Calculated properties

crystal & method & remark & std. dev. over samples of the +1/-1 transition energy level, most stable site for each charge [eV] \\
\hline
a-Sn-Zn-O (Sn:Zn = 1:2) containing an H_i defect & HSE06 (relaxed in HSE06) & a learned potential made the glass; not checked against measurements; the RPA puts such levels lower in energy; some of its traps are shallow in r2SCAN, and may ionise in a larger cell & 0.20 \\